DFT results

Formula; Space group; Method; Directional harmonic mean hole mass ⟨1/m_h*⟩⁻¹ [m0]
Cd2Pb2S3Te; Pm; r2SCAN; 0.621